Simulation summary

Task: estimate the r2SCAN result for an O atom (neighbours Ga at 1.81 Å (which has 4 O), Ga at 1.88 Å (4 O), In at 2.18 Å (4 O); 3.3 Å from the defect) at an O vacancy holding one H (charge 0; as H on metal; the missing O was bonded to 2 In and 1 Zn; nearest metals In at 1.9 Å, In at 2.3 Å, Zn at 2.4 Å, In at 3.2 Å and Zn at 3.3 Å) in amorphous InGaZnO4 with a low mass density of 5.53 g cm⁻³ (remark: not checked against measurements; a learned potential made the glass; this form is never the stable one in HSE06).
Answer: oxygen-17 isotropic hyperfine coupling (HFC) -58.4 MHz, oxygen-17 principal hyperfine parameter A of smallest magnitude -51.7 MHz, intermediate-magnitude principal value of the ¹⁷O hyperfine tensor -51.8 MHz and principal value of A(¹⁷O) with the largest magnitude -71.7 MHz

Task: estimate the PBEsol result for ZrCu2P2 (space group P-3m1) (r2SCAN structure).
Answer: product of bulk resistivity and electron mean free path for current along a, with constant mean free path 43.1 ×10⁻¹⁶ Ω m², ρ₀λ product along c (constant mean free path approximation) 26.6 ×10⁻¹⁶ Ω m² and resistivity times electron mean free path (same λ for all states, from the directional mean of the conductivity) 35.7 ×10⁻¹⁶ Ω m²

Q: What does r2SCAN+rVV10 give for iPrOH adsorbed on bare Ta(110) (coverage 0.81 per nm², reacted: split into C3H7O (on Ta) and H (on Ta), 1 O-H bond opened) (remark: this method missed its lab check; other products may be lower)?
A: The reactive adsorption energy from the gas (negative if exothermic) is -3.93 eV.

Q: What does PBEsol ΔSCF on r2SCAN geometries give for C on N's site next to a vacancy of N in BN (space group F-43m) (charge 0, atom: N with 4 B at 1.55 to 1.58 Å, 2.6 Å from the defect) (remark: such values missed their lab check)?
A: The N 1s XPS chemical shift relative to the defect-free host is -0.31 eV.

Task: estimate the r2SCAN+rVV10 result for the reaction SiCl4 → SiCl3* + Cl* on a-Al2O3 with an OH site density of 7.2 sites/nm² (surface cell area 1.11 nm²) (remark: one patch of a glass that a learned potential made; other bonds change too; the slab has a lower form).
Answer: Bader charge of the reacting Al atom at the transition state 2.60 e, Bader charge of the reacting O atom at the transition state -1.52 e, Bader charge of the reacting Si atom at the transition state 3.08 e and Bader charge of the reacting Cl atom at the transition state -0.75 e

Task: estimate the r2SCAN result for wurtzite AlN with 8.33% Cr on the cation sublattice (0 GPa, Al44Cr4N48 quasirandom supercell, single configuration) (remark: the same calculation in HSE06 missed its lab check).
Answer: calculated energy gap (counting any defect levels) 0.8 eV

Task: estimate the r2SCAN result for a F dopant on a N site complexed with a F dopant on a N site in hexagonal gallium(III) nitride (in the q = +2 charge state) (remark: such values missed their lab check).
Answer: initial-state N 1s core-level binding energy shift relative to the pristine crystal for an atom 4.9 Å from the defect center 0.74 eV

Q: What does ωB97M-V/SMD//B3LYP-D4 with 12 explicit outer waters give for aqueous-phase [Hg(NH3)4]2+ (singlet with a tetrahedral ligand arrangement)?
A: The sum of IAO charges on the outer-shell water molecules is 0.19 e.

Task: estimate the ωB97M-V/SMD//B3LYP-D4 result for aqueous-phase Si–N bond cleavage by H2O, assisted by H3PO4, at the Si(OH)2-NH linkage of the ring Si(OH)2NH(SiH2NH)3 (cluster model of silicon nitride) (3 additional explicit water molecules, 1 M etchant, associative mechanism) (remark: this method missed its lab check; the change with temperature is unreliable; ωB97M-V's Si-N barriers are far below those from measured etch rates).
Answer: maximum Gibbs energy rise from the reactants or any minimum to a later transition state at 80 °C 70.2 kJ mol⁻¹, lg(k/s⁻¹) per bond from Eyring theory at 80 °C and c(etchant) = 1 mol/L 2.5, maximum Gibbs energy rise from the reactants or any minimum to a later transition state at 160 °C 89.2 kJ mol⁻¹ and lg(k/s⁻¹) per bond from Eyring theory at 160 °C and c(etchant) = 1 mol/L 2.2

Q: What does transition-state theory on optB88-vdW//r2SCAN+rVV10 give for the reaction [C2H5O]* + HfCp(NMe2)3 → NMe2* + [C2H5O]Hf(C5H5)(NMe2)2 (HfCp(NMe2)3 = (cyclopentadienyl)tris(dimethylamido)hafnium) at a full inhibitor layer of ethanol (bound by EtOH + OH* → C2H5O* + H2O; 5.9 per nm²) on a-HfO2 with an OH site density of 6.7 sites/nm² (in-plane cell area 1.19 nm², pressure of the gas 10 Pa) (remark: not checked against measurements; a higher saddle may lie on the way; from a constrained structure, not a true saddle; one patch of a glass that a learned potential made; the constraint may raise the top; with estimated vibrations)?
A: The log10(k/s⁻¹) from the adsorbed state at 250 °C is -22.9.

Task: estimate the ωB97M-V//ωB97X-D3(BJ) result for gaseous ZrCp (name: (cyclopentadienyl)zirconium) (remark: the doublet is spin-contaminated, so the true gap may differ much; a ground state's spin is unsure).
Answer: ΔE_elec (doublet − quartet) 0.07 eV

Q: What does rev-vdW-DF2 give for the band of the antisymmetric deformation of CH3 bonded to Ru and Si (mixed with the antisymmetric deformation of CH3 bonded to Si; the higher in wavenumber of 2 such; 2 modes per cell) at the reacting site before the step Cl* + SiMe3* → SiMe3Cl (earlier: SiMe3Cl dissociates at its bond to Cl) on clean Ru(0001) (1.0 nm² surface cell) (remark: not checked against measurements)?
A: The IR intensity per cell with the field normal to the surface is 0.9 km/mol.

Q: What does ωB97M-V//ωB97X-D3(BJ) give for the gas-phase dissociative ionization e⁻ + Mo(NtBu)2Cl2 → Mo(NtBu)2Cl + Cl⁺ + 2 e⁻ (remark: not checked against measurements)?
A: The thermodynamic threshold energy at 0 K is 17.10 eV.

Task: estimate the HSE06 result for a Cr dopant on a Ga site in zinc-blende gallium(III) antimonide (space group F-43m) (remark: an unsure finite-size correction; spin-orbit coupling matters here, and is left out; less sure for a partly filled d or f shell; this method missed its lab check).
Answer: charge-state transition level (0/-) referenced to the VBM 0.28 eV and charge-state transition level (0/-) under the CBM 0.60 eV

Q: What does ωB97M-V/SMD//B3LYP-D4 give for the aqueous reaction H3PO4 + Ti(OH)3(OSi(OH)3) → Si(OH)3(OP(O)(OH)2) + Ti(OH)4 (1 M undissociated species in pure water, implicit solvent only) (remark: checked against only a few measurements)?
A: The Gibbs free energy of reaction at 25 °C is 10.5 kJ mol⁻¹ and the electronic energy difference ΔEel (products minus reactants) is 19.3 kJ mol⁻¹.

Q: What does HSE06 give for m-phase ZrO2 (P21/c) containing silicon at 6.25% and titanium at 6.25% of all cations (0 GPa, Zr28Si2Ti2O64 quasirandom supercell, single configuration) (remark: not checked against measurements; the monoclinic phase is strongly distorted)?
A: The smallest pseudocubic lattice constant is 5.105 Å, the intermediate axis length of the pseudocubic unit cell is 5.111 Å and the longest edge of the pseudocubic cell is 5.337 Å.